Calculated properties

We ran r²SCAN ΔSCF on r²SCAN+rVV10 geometries on a Cl atom (in Cl3MoO; bonded to Mo, and to Ir of the surface) of reacted MoOCl4 (split into Cl3MoO (on Ir and O) and Cl (on Ir)) on Ir(111), with a quarter layer of O in fcc hollows (2×2) (coverage 0.98 per nm²) (remark: not checked against measurements; other products may be lower) and found that its BE(Cl 2p3/2) + Φ(adsorbate-free surface) − BE(Cl 2p3/2, Cl bonded to Mo in MoOCl4 gas) is -2.02 eV, its Cl 2p3/2 BE shift, initial-state part (adsorbate-free surface WF added, reference: Cl bonded to Mo in gas-phase MoOCl4) is 0.30 eV and its electronic relaxation part of the work-function-corrected chlorine 2p3/2 XPS shift vs. Cl attached to Mo in MoOCl4 vapour (Φ of the adsorbate-free surface added) is -2.32 eV. When a Cl atom (in Cl3Hf; bonded to Hf) of reacted HfCl4 (split into Cl3Hf (on In and O) and Cl (on In)) on bare bixbyite In2O3(111) (coverage 0.56 per nm²) is calculated with PBEsol ΔSCF on r²SCAN+rVV10 geometries (remark: not checked against measurements; other products may be lower), the chemical shift ΔE_b of the chlorine 2p3/2 binding energy relative to chlorine bonded to hafnium in HfCl4 vapour is -2.43 eV. We ran r²SCAN ΔSCF on r²SCAN+rVV10 geometries on a Cl atom (bonded to 3 Mo of the surface) of the adsorbed product of the step TaCl5 → TaCl4* + Cl* on bare (110)-oriented molybdenum surface (surface concentration Γ = 0.89 nm⁻²) (remark: not checked against measurements; the product may have lower forms) and found that its ΔE_B(Cl 2p3/2) + Φ(adsorbate-free surface), relative to the average over 5 Cl bonded to Ta in gaseous TaCl5 is -2.03 eV, its initial-state part of the Cl 2p3/2 shift (relative to Cl bonded to Ta in gaseous TaCl5, a mean over 5 such atoms, after adding the adsorbate-free surface's work function) is 0.52 eV and its final-state (screening) part of the Cl 2p3/2 shift (relative to Cl bonded to Ta in gaseous TaCl5, a mean over 5 such atoms, after adding the adsorbate-free surface's work function) is -2.55 eV. When a Cl atom (bonded to Sn; Cl-Sn 2.34 Å) of intact adsorbed SnCl4 on OH/H-terminated Si(100)-(2×1) (one of each per dimer, all OH on the same side of the dimer row) (surface concentration Γ = 0.85 nm⁻²) is calculated with HSE06 ΔSCF on r²SCAN+rVV10 geometries (remark: not checked against measurements; the surface is metastable, as it has a lower form; at best metastable, as a reacted form is lower; less sure, as electrons probably drifted into a level that the hole pulls down), the chemical shift ΔE_b of the chlorine 2p3/2 binding energy relative to chlorine bonded to tin in SnCl4 vapour is -2.85 eV.